Simulation summary

Task: estimate the optB88-vdW result for Au2 Ba1 Mg1 Zn2 (space group #164).
Answer: density of states N(E) averaged over approximately E_F ± 0.2 eV 0.504 states/eV per atom

Q: What does HSE give for the neutral In_Ta defect in In1 Ta3 (space group #223) (32-atom cell)?
A: The density of states N(E) averaged over approximately E_F ± 0.4 eV is 0.810 states/eV per atom.

Q: What does GGA-PBEsol give for the As_Te defect (site 2 of 2) in Ba4 Se1 Te3 (space group #47) (1 in 12)?
A: The ΔE_sub is 2.35 eV.

Task: estimate the SOGGA11 result for the Hf_V defect in B2 V1 W2 (space group #127) (1 in 6).
Answer: density of states N(E) averaged over approximately E_F ± 0.4 eV 0.451 states/eV per atom